First-principles data

In4GaP3Sb2 [F222], substitutional tin impurity at the antimony site, 1-in-6 replacement by optB88-vdW => calculated occupied-unoccupied gap 0.000 eV
Ca2Pt2SiGe [P21] by LDA (remark: doubtful: it includes the strain energy of another functional's geometry) => excess enthalpy over a mechanical mixture of P213 CaPtSi and P213 CaPtGe -4.505 meV per atom
InGa5TeSe5 [Cm] by r²SCAN+D3(BJ) => average volume per atom 26.4 Å3/atom
CaLaPdAu [F-43m] by rMS-RPBEl (remark: doubtful: it includes the strain energy of another functional's geometry) => heat of formation -0.74 eV/atom
VSnS4 [P21/c], (001) surface, 12.4 Å film by vdW-DF-cx => work function 4.84 eV
YNi2Zn4, (100) film, about 10 Å thick (on the ordered crystal's own axes), with Hg for the outermost Zn by HISS => work function 4.40 eV
ZrTi3Se8 [R-3m], nanosheet, 1 ML by r²SCAN+D3(BJ) => electronic density of states near the Fermi level (within about 0.2 eV) 0.154 states/eV per atom
Lu2ZnO4 [C2/m], neutral lutetium self-interstitial, 28-atom supercell, referenced to the pure elements by r²SCAN+D3(BJ) => E_f -1.23 eV
Sr3RuO6 [R-3], neutral Sr vacancy, 40-atom cell, from the pure elements by PBEsol => E_f 6.63 eV
TaPtTe5 [P21/m], neutral tantalum vacancy defect, 28 atoms per supercell by LDA => electronic density of states near the Fermi level (within about 0.4 eV) 0.382 states/eV per atom
In8Te2Se3S3, nanosheet by HSE06 => calculated largest energy gap near the Fermi level 1.965 eV, calculated occupied-unoccupied gap 1.965 eV
Ti8Ga4CN3 [P-3m1] by PBEsol => electronic density of states near the Fermi level (within about 0.4 eV) 0.420 states/eV per atom